Within r2SCAN, a sheet of GeBiInTe4 (remark: doubtful) is found to have an EA of 4.94 eV. Within RPBE, Mg3FeSi2O8 [Pmc2_1, orthorhombic] is found to have a maximum site-projected spin moment of 3.639 μ_B. Within SevenNet-0 (machine-learned potential), MgCo7O8 [P3m1] (remark: not the ground state) is found to have a lowest zone-center optical phonon frequency (negative if imaginary) of 33.19 cm⁻¹. Within PET-OMat-S (machine-learned potential), ScNi3 [Pm-3m] (on the lattice of ScPt3) is found to have a longitudinal sound velocity vl (polycrystalline) of 3.716 km/s, a speed of sound (shear waves, polycrystal) of 2.414 km/s and an elastic Debye temperature θD of 312.5 K. MnCoAs [Pmm2, orthorhombic] was studied in PBE, where its net magnetization equals 0.99 Bohr magnetons per atom. stishovite (SiO2) [P4_2/mnm, tetragonal] was studied in PBE, where its cell parameter a equals 4.234 Å, its unit-cell parameter c equals 2.693 Å, its mass density equals 4.133 g/cm^3, its mean nearest-neighbor separation equals 1.775 Å, its minimum first-shell distance around Si equals 1.775 Å and its distance from Si to its farthest first-shell neighbor equals 1.837 Å. Experiment gives it a = 4.179, c = 2.665 Å (stishovite, 298 K, X-ray diffraction) and a density of 4.28 g/cm³ (stishovite, ambient conditions). CuInC2O6 [R-3] (at 4.5 GPa) was studied in PBE, where its calculated minimum direct band gap equals 0.326 eV. Within PBE, Mn3S4 [Fd-3m, cubic] (biaxially strained by +3.6% in the (111) plane, cell otherwise fixed) is found to have a net magnetization of 0.43 Bohr magnetons per atom. rutile TiO2 [P4_2/mnm, tetragonal] (biaxially strained by +3.6% in the (001) plane, cell otherwise fixed) was studied in PBEsol (remark: without LO-TO splitting), where its maximum zone-center phonon frequency (no LO-TO splitting) equals 713 cm⁻¹. Measurements on unstrained TiO2 (rutile, P42/mnm) find a highest zone-centre phonon of 826 cm⁻¹ (Raman-active B2g mode). K8SeO3 [Pm-3m] was studied in MACE-MPA-0+D3(BJ) (machine-learned potential), where its bulk elastic modulus equals 27 GPa. Within PBEsol, YBiSbO4Br [I4/mmm] (+1.5% biaxial strain in the (001) plane, other dimensions held) is found to have a mean nearest-neighbor separation of 2.340 Å, a minimum first-shell distance around Y of 2.373 Å and a distance from Y to its farthest first-shell neighbor of 2.373 Å. Within PBEsol, Zr2CN [P4/mmm, tetragonal] is found to have a DOS near EF (about ±0.4 eV) of 0.257 states/eV per atom. TaHf2WO8 [Cmm2, orthorhombic] was studied in PBE, where its DOS near EF (about ±0.4 eV) equals 0.529 states/eV per atom. ordered Hf0.25Ti0.75O2 [P2/m, monoclinic] was studied in PBE+U (remark: doubtful), where its electron band mass equals 0.85 m₀. Within SevenNet-0 (machine-learned potential), ScInGa2O6 [P3m1] (at 2 GPa) is found to have a mean atomic volume of 11.8 Å^3/atom. Ta2ZrN3 [P-6m2, hexagonal] was studied in PET-OMat-S (machine-learned potential), where its lowest zone-center optical phonon frequency (negative if imaginary) equals 58.79 cm⁻¹. Cs2PbO3 [Cmc2_1, orthorhombic] (uniaxially strained by +2% along [001]) was studied in PET-MAD-S 1.6 (machine-learned potential), where its mean atomic volume equals 22.9 Å^3/atom. Within PET-OMat-S (machine-learned potential), Mn3O4 [Fdd2, orthorhombic] (uniaxial strain ∥ [001]: -2.4%, transverse dimensions constant) (remark: doubtful) is found to have a strain energy per atom of 3.766 meV per atom and an applied uniaxial stress (σ > 0 for tension) of -4.076 GPa. Ag3Cd [P63/mmc] (+0.75% uniaxial strain along [0001]) was studied in MACE-MPA-0 (machine-learned potential), where its strain energy per atom equals 0.302 meV per atom and its applied uniaxial stress (σ > 0 for tension) equals 0.688 GPa. Ta2VC3 [P-3m1] was studied in PET-OMat-S (machine-learned potential), where its bulk elastic modulus equals 298 GPa. Within rev-vdW-DF2, Cu2SnHfO4 [Cm, monoclinic] is found to have a mean atomic volume of 13.6 Å^3/atom. Li2TaPO6 [R-3, rhombohedral] was studied in PBE, where its low-frequency dielectric constant equals 49.8. ordered Ta0.2Nb0.8N [P-6m2, hexagonal] (biaxially strained by +2.4% in the (11-20) plane, cell otherwise fixed) was studied in PBEsol, where its strain energy per atom equals 30.75 meV per atom and its mean in-plane stress σ∥ (positive = tensile) equals 18.67 GPa. Within Stillinger-Weber (force field), a 2D slab of WS2 (remark: without LO-TO splitting) is found to have a maximum zone-center phonon frequency (no LO-TO splitting) of 486 cm⁻¹.